Simulation summary

At the r²SCAN with a full core hole level, an O atom (of a hydroxyl; neighbours Zn at 1.96 Å (which has 4 O), In at 2.18 Å (6 O); H at 0.979 Å; 0.98 Å from the defect) at interstitial H (charge +1; as a hydroxyl; nearest metals Zn at 2.4 Å, Zn at 2.5 Å, In at 2.6 Å, Zn at 2.6 Å and Zn at 3.0 Å) in amorphous ternary oxide containing indium and zinc in a mole ratio of 2 to 1 (broadening of 1 eV, energy axis shifted so the ZnO peak matches experiment) (remark: such values missed their lab check; a learned potential made the glass) shows an onset of the O K-edge absorption (where the cross-section reaches 0.25 Mb) of 533.28 eV, a centroid of the O K-edge absorption (over 528 to 548 eV) of 539.11 eV, a peak energy of the O K-edge absorption (1st of 3 peaks) of 535.7 eV, a peak energy of the O K-edge absorption (2nd of 3 peaks) of 537.1 eV and a peak energy of the O K-edge absorption (3rd of 3 peaks) of 538.8 eV.

According to HSE06, Ir on Ti's site in rutile TiO2 (P42/mnm) (net spin 0 μB at charge -1 and 1 μB at charge -2) (remark: depends on the cell's size; the host also self-traps holes; such energies were too low in their lab check) has a vertical emission energy if radiative (hole capture at charge -2) of 2.19 eV.

According to RPBE on rescaled r²SCAN geometries, interstitial Cl in NbC (Fm-3m) (another low site, Cl takes a site of C and pushes that atom out, Cl next to 6 Nb and 13 C, host C displaced off the lattice sites, 0.10 Å from the nearest ideal C site) (remark: not checked against measurements; the small cell strains the interstitial, raising its energy) has a relative energy (above r2SCAN's most stable site, which has Cl next to 6 Nb and 6 C, host C displaced off the lattice sites; without zero-point energy) of 0.08 eV.

At the ωB97M-V//ωB97X-D3(BJ) level, gaseous MoH2Cl3 shows a ground-state spin multiplicity of 2.

At the HSE06 level, C replacing Zn in MgZnO$_2$ (#26) (ordered structure, atoms exchanged with the bulk elements) (remark: not checked against measurements) shows a formation energy with Fermi level in mid gap of 2.73 eV, a most stable charge with Fermi level in mid gap of 2 e and a formation energy with Fermi level at valence band top (charge +2) of -1.14 eV.

According to r²SCAN+rVV10 with HSE06 band edges, Re on Bi's site in BiSbTe3 (P2/m) (an ordered alloy) (remark: this method missed its lab check) has a highest stable charge of 1 e.

At the LC-ωPBE-D3(BJ)/SMD//B3LYP-D4 with no outer waters and a literature proton hydration energy level, the conversion of aqueous [Cr(C$_2$H$_7$O$_7$P$_2$)(H$_2$O)$_5$]²⁺ to [Cr(C$_2$H$_6$O$_7$P$_2$)(H$_2$O)$_4$]⁺ and H⁺ accompanied by loss of one H$_2$O (ligand, in any protonation state: 1-hydroxyethane-1,1-diphosphonate) (remark: the same calculation in ωB97M-V/SMD missed its lab check; the method's mean absolute error on like measurements is 4.1 log units) shows a pKa at 25 °C of -7.8.

At the HSE06 level, C on S's site next to C on S's site in 2H-WS2 (P63/mmc) (2H polytype, at the measured lattice, charge 0, D3h symmetry, local vibrational mode: the 2nd highest of 5, shared by the defect's C and C) shows a harmonic wavenumber of 715 cm-1.

According to rev-vdW-DF2, an ordered monolayer of the alkyne C10H18 (R-C≡CH → RCC* + ½ H2, R = octyl) on pristine (110) facet of Ta (2-molecule cell, 5.21 molecules/nm²) (remark: this kind of calculation missed its lab check; such changes were mostly too negative) has a change in work function on coating of -0.90 eV.

According to HSE06-D3(BJ)//r²SCAN+rVV10, the etch step (*O)2Si(OH)2 + HCl(g) + H2O(g) → (*O)2SiCl(OH) + H2O(g) + H2O(g) (HCl replacing OH, with H2O as the proton's relay) on silanol-terminated alpha-quartz SiO$_2$ (0001) surface, 9.7 OH nm⁻², all geminal (in-plane supercell area: 1.44 nm2) (remark: r2SCAN+rVV10 missed its lab check on barriers; a higher saddle may lie on the way; the saddle covers only a later part of the step; the saddle covers only part of the step) has a reverse barrier (from the adsorbed products) of 0.53 eV.

At the HSE06 on r²SCAN geometries level, W_Si at a 90° Si-core Shockley partial on the (0001) basal plane of silicon carbide (#186) (4H polytype, Burgers vector 1/3⟨1-100⟩, line along ⟨11-20⟩, glide plane (0001), core structure: glide set, with the single-period reconstruction, one defect per 12.3 Å of line) (remark: the same calculation in r2SCAN missed its lab check in Si) shows a binding energy to the dislocation (positive if they attract, Fermi level 0.76 eV above the valence band) of 0.75 eV and a binding energy to the dislocation (positive if they attract, Fermi level 2.61 eV above the valence band) of 1.65 eV.

At the LDA level, GaN with dual cation substitution by Li (12.5%) and Ti (25%) in the layered-hexagonal (h-BN-type) phase, layers held planar (no applied stress, one SQS realization with cell contents Ga$_{30}$Ti$_{12}$Li$_6$N$_{48}$) (remark: not checked against measurements) shows a lattice constant a of 3.341 Å and a lattice constant c of 4.439 Å.

According to HSE06 on r²SCAN geometries, an O atom (bonded to 4 In; 3.26 Å from the defect) at interstitial H (charge -1; as H on metal; nearest metals In at 1.8 Å, Zn at 2.7 Å, In at 2.9 Å, In at 3.3 Å and Ga at 3.3 Å) in amorphous In-Ga-Zn oxide (In:Ga:Zn = 10:1:1) (remark: such values missed their lab check; a learned potential made the glass; the structure isn't a minimum in HSE06; usually not the lowest form at this charge) has a quadrupole coupling C_Q of ¹⁷O of 2.36 MHz.

At the ωB97X-D3(BJ) level, the oxidative addition MoBr$_4$(g) + HI(g) → MoHBr$_4$I(g) (remark: a species has a lower, rearranged form) shows a reaction entropy at 298 K and 1 bar of -146.5 J/(mol K) and a zero-point contribution to the reaction enthalpy of 10.2 kJ/mol.

At the optB86b-vdW on r²SCAN geometries level, Pd diffusing by the vacancy mechanism in titanium disilicide (#63) (Ti-site substitution plus Ti vacancy, a < c < b cell convention) (remark: the same calculation in r2SCAN missed its lab check) shows an activation energy of diffusion at a fixed vacancy concentration of 3.75 eV.

At the HSE06 level, Al on Si's site next to C on Si's site in β-Si3N4 (P63/m) (net spin 1 μB at charge 0 and 0 μB at charge -1, in a metastable form at charge -1) (remark: such values missed their lab check) shows an emission width at 0 K (electron capture at charge 0) of 0.65 eV and an emission width at 0 K (hole capture at charge -1) of 0.58 eV.